Computed values

Task: estimate the PBEsol result for B2 CoGa (under +4.5% shear between [001] and [110]) (remark: without LO-TO splitting).
Answer: highest zone-center phonon frequency 274 cm-1

Q: What does HISS give for MgHf3N4 [Pm-3m] (remark: without LO-TO splitting)?
A: The highest zone-center phonon frequency is 573 cm-1.

Q: What does PBEsol give for LiCa<sub>2</sub>NTe [P4/mmm, No. 123] (remark: without LO-TO splitting)?
A: The highest zone-center phonon frequency is 390 cm-1.

Task: estimate the PBEsol result for Ni<sub>3</sub>Zn<sub>2</sub>Al [Cmmm, No. 65] (remark: without LO-TO splitting).
Answer: highest zone-center phonon frequency 331 cm-1

Q: What does PET-OMat-S (machine-learned potential) give for Hf<sub>2</sub>AlN<sub>3</sub> [Immm, No. 71] (remark: without LO-TO splitting)?
A: The highest zone-center phonon frequency is 644 cm-1.

Q: What does PBEsol give for gamma''-NbNi<sub>3</sub> (under uniaxial strain of +0.5% in the [110] direction) (remark: without LO-TO splitting)?
A: The highest zone-center phonon frequency is 247 cm-1.

Task: estimate the r2SCAN result for ordered Mg<sub>0.25</sub>Cd<sub>0.5</sub>Hg<sub>0.25</sub>Te [Pm, No. 6] (remark: without LO-TO splitting).
Answer: highest zone-center phonon frequency 249 cm-1

Q: What does HSE06 give for Y2AuO2 [I4/mmm] (remark: without LO-TO splitting)?
A: The highest zone-center phonon frequency is 537 cm-1.